DFT results

| crystal | symmetry | method | result |
|---|---|---|---|
| CoNiKCl₆ | #149 | r2SCAN+U+rVV10 | minimum Co–Cl interatomic distance 2.27 Å; minimum Ni–Cl interatomic distance 2.39 Å; minimum K–Cl interatomic distance 3.07 Å |
| Mg3Pt | P63/mmc | DFT (r2SCAN) | CIELAB lightness 81; a* coordinate in CIELAB color space -1; CIELAB b* -1; chroma C* 1 |
| Au₄V | #87 | DFT (r2SCAN) | theoretical Eg 0.00 eV |
| GaAg₂Sr | #62 | DFT (r2SCAN) | optical absorption per unit volume of a small spherical particle in water between 400 and 700 nm 18 μm²/μm³; optical absorption per unit volume of a small spherical particle in water between 700 and 1350 nm 4.8 μm²/μm³ |
| C₁₀H₈Cl₂Cu₂N₂ | #14 | hybrid DFT (HSE06) | theoretical smallest direct gap 2.23 eV; theoretical band gap with SOC 1.92 eV |
| potassium tetrafluorocuprate(II) (K₂CuF₄) | #139 | r2SCAN+U | magnitude of the Cu quadrupole coupling constant 152 MHz; highest ν_NQR(Cu) 75.9 MHz |
| Np₂BaRb₂O₇ | #139 | hybrid DFT (HSE06) | theoretical Eg 2.54 eV |
| CoAl2 | Fddd | DFT (r2SCAN) | ρλ product along the least favorable axis 17.3 ×10⁻¹⁶ Ω m² |
| Zr6PdAs2 | P-62m | DFT (r2SCAN) | atomic volume 20.1 Å^3/atom |
| Ga₄AuRh₅ | #123 | DFT (r2SCAN) | mean Bader effective charge QB of Rh -0.52 e; mean Bader effective charge QB of Au -0.20 e; mean Bader effective charge QB of Ga 0.70 e |
| ZnRuNiGe | #47 | DFT (r2SCAN) | heat of formation -0.19 eV per atom |
| PbTi4S8 | R-3m | DFT (r2SCAN) | normalized first moment of the occupied S 3p projected density of states about EF -3.76 eV |